First-principles data

Calculations on the (F<sub>O</sub> + V<sub>Zn</sub>) complex in wurtzite ZnO (P6<sub>3</sub>mc, No. 186) (charge 0, spin 1/2, about C1 symmetry, nucleus: Zn with 4 O at 1.94 to 2.00 Å, 2.0 Å from the atom with the most spin, the lower in isotropic coupling's size of 2 such) with r2SCAN on HSE06 geometries yield a C<sub>Q</sub>(⁶⁷Zn) of 13.6 MHz and a ∫(ρ↑ − ρ↓) dV over the atom's Voronoi cell of 0.010 electrons.
With DD-PBE0 on HSE06 geometries, we obtain for Hf on In's site next to interstitial O in InGaZnO4 (P2/m) (Ga and Zn ordered in rows, charge 0, spin 1/2, on the In site with 6 O at a mean 2.19 Å, about Cs symmetry, nucleus: Zn with 6 O at 2.02 to 2.26 Å, 2.07 Å from the atom with the most spin) (remark: this charge is never the stable one) a C<sub>Q</sub>(⁶⁷Zn) of 15.1 MHz and a ∫(ρ↑ − ρ↓) dV over the atom's Voronoi cell of -0.005 electrons.